First-principles data

optB88-vdW//rev-vdW-DF2 predicts that an adlayer of CH2CHCH2 on Co/Si-terminated CoSi(100) (1.17 nm² cell) (remark: not checked against measurements) has a mean formation energy per adsorbate (6.8 per nm², against CH4(g) and H2(g)) of 3.01 eV.
PBEsol + Boltzmann transport with a constant relaxation time gives AuNi3Si6 (R-3m) (r²SCAN geometry) (remark: the same calculation in r2SCAN missed its lab check on Hall coefficients for a constant mean free path; so anisotropic that a polycrystal's value can lie far from the mean) an ordinary weak-field Hall coefficient at 295 K (negative if electron-like) (field along a) of 4.19 ×10⁻¹⁰ m³/C, an ordinary weak-field Hall coefficient at 295 K (negative if electron-like) (field along c) of 2.77 ×10⁻¹⁰ m³/C and an ordinary weak-field Hall coefficient at 295 K (negative if electron-like) (averaged over directions) of 3.72 ×10⁻¹⁰ m³/C.
RPBE//r²SCAN+rVV10 gives the etch step *Al + *OH + HF(g) + NH3(g) → *Al-F + H2O(g) + NH3(g) (HF turning OH into H2O, with NH3 as the proton's relay) on AlN(0001) surface with three quarters of its outermost Al atoms capped by OH and the remainder by H2O (1.00 nm² slab model) (remark: not checked against measurements; a barrierless path may exist; a higher saddle may lie on the way; other bonds change too; the polar slab has an unscreened field; the saddle covers only a later part of the step; the surface is metastable, as it has a lower form) an activation barrier (from the start of the path) of 0.95 eV and a transition-state energy (relative to the separated reactants) of 0.11 eV.
ωB97M(2) with measured sublimation enthalpies and rev-vdW-DF2's formation energy of the solid predicts that the reaction Ta(CH3O)5(g) + 2/3 Si3H8(g) → TaSi2(s) + 5 CO(g) + 61/6 H2(g), per Ta(CH3O)5 consumed (remark: the same calculation in ωB97M-V missed its lab check) has a reaction enthalpy at 298 K of 6.97 eV.
RPBE predicts that the Σ13 [-111] STGB with a (431) boundary plane in FCC Cu (remark: not checked against measurements) has a work of separation of 1.96 J/m².
LAK on r²SCAN geometries predicts that a Zn atom (bonded to 5 O; 3.82 Å from the defect) at interstitial H (charge -1; as H on metal; nearest metals In at 1.9 Å, In at 1.9 Å, Ga at 2.8 Å, Ga at 2.8 Å and Zn at 3.2 Å) in amorphous form of InGaZnO4 (remark: such values missed their lab check; a learned potential made the glass; usually not the lowest form at this charge; includes a lasting rearrangement of the glass) has a quadrupole coupling C_Q of ⁶⁷Zn of 19.0 MHz.
r²SCAN-D4//rev-vdW-DF2 gives the sublimation 1/2 Ta2(OiPr)8(OMe)2(s) → TaC13H31O5(g) (P-1 phase, molecular solid, 1 formula unit in each primitive cell) (remark: the same calculation in rev-vdW-DF2 missed its lab check on differences between like compounds) a static sublimation energy (no vibrations) of 140.4 kJ/mol and a sublimation enthalpy at 298 K of 136.2 kJ/mol.
r2SCAN predicts that the H_i-H_i associate in B4 zinc oxide (charge 0, C3v symmetry, local vibrational mode: the 2nd highest of 3, mainly a rattling of the whole H2 molecule, 2-fold degenerate) has an isotope shift of the harmonic wavenumber (D in place of H at both of the defect's H) of -252.4 cm-1 and a harmonic H/D wavenumber ratio (D in place of H at both of the defect's H) of 1.366.
rev-vdW-DF2//r²SCAN+rVV10 gives the reaction Hf(NEtMe)4 → Hf(NEtMe)3* + NEtMe* (Hf(NEtMe)4 = tetrakis(ethylmethylamido)hafnium) at a full inhibitor layer of aniline (bound by aniline → C6H6N* + ½ H2; 1.9 per nm²) on bare Ru(0001) (1.57 nm² cell) (remark: not checked against measurements) a transition-state energy (relative to the separated reactants) of 0.77 eV, an activation barrier (from the adsorbed state) of 1.78 eV, a shift of the transition-state energy by the inhibitor (inhibited less uninhibited surface, each at its best site) of 3.09 eV and a reaction energy (from the separated reactants to the adsorbed products) of -0.77 eV.
PBEsol ΔSCF on r²SCAN+rVV10 geometries gives a surface O atom (bonded to 3 Al, and to Ti of the adsorbate; 0.1 Å below the adsorbate-free surface's top heavy atom; one of 3 alike) beside intact adsorbed Ti(OiPr)4 on bare α-Al2O3(0001) (coverage 0.73 per nm²) (remark: its lab check passed, but had no case like this) a core-level O 1s binding energy (from the vacuum level of the adsorbate-free surface, calibrated to one measured line) of 535.77 eV and a core-level O 1s binding-energy shift (relative to the substrate's own line) of 0.31 eV.
B3LYP-D4/C-PCM predicts that the second transition structure along the aqueous pathway for H3PO4-facilitated Si–N scission by water in silicon nitride modeled as a Si(NH2)(OH)2-NHSiH3 cluster (3 further explicit waters, etchant at 1 mol/L, associative path; at this point: H transfer) has a Si-N distance (bond to the leaving group) of 1.754 Å and a magnitude of the imaginary frequency of 607 cm-1.
RPBE//rev-vdW-DF2 gives Ti(NH)* → Ti* + NH* on the N/Ti-terminated (100) surface of TiN an activation barrier from the adsorbed reactant of 2.11 eV.
r²SCAN on r²SCAN+rVV10 geometries predicts that reacted CO (turned into C2H3O (with CH3 from the slab, on Si)) on α-cristobalite SiO2(101) with 4.9 Si-CH3 per nm² (coverage 0.61 per nm²) (remark: other products may be lower) has a shift of the vacuum level by the adsorbate (relative to the adsorbate-free surface) of 0.14 eV.
r2SCAN gives an O atom (bonded to 4 In; 3.03 Å from the defect) at an O vacancy holding one H (charge -1; as H on metal; the missing O was bonded to 3 In; nearest metals Ga at 1.6 Å, In at 2.1 Å, In at 2.1 Å, In at 2.2 Å and In at 3.9 Å) in amorphous In-Ga-Zn oxide (In:Ga:Zn = 10:1:1) (remark: such values missed their lab check; a learned potential made the glass; it may ionize in a larger cell; metals trap two of the electrons, and in HSE06 such forms are almost never as stable as charge +1) a quadrupole coupling C_Q of ¹⁷O of 2.81 MHz and a field-gradient asymmetry η of 0.79.
RPBE-D3//r²SCAN+rVV10 gives AlMe2Cl adsorbed on hydroxylated monoclinic HfO2(001), with 7.6 bridging OH per nm² (undissociated, 0.95 molecules/nm²) (remark: not checked against measurements) an adsorption energy (against half a free [AlMe2Cl]2 molecule) of -1.17 eV.
HSE06 on r²SCAN geometries predicts that a Ga atom (bonded to 5 O; 3.32 Å from the defect) at an O vacancy (charge 0; the missing O was bonded to 3 In and 1 Ga; nearest metals Ga at 1.8 Å, In at 1.8 Å, In at 2.2 Å, In at 2.5 Å and Ga at 3.3 Å) in amorphous indium gallium oxide with an atomic In:Ga ratio of 1:1 (remark: such values missed their lab check; a learned potential made the glass) has a quadrupole coupling C_Q of ⁷¹Ga of -19.9 MHz.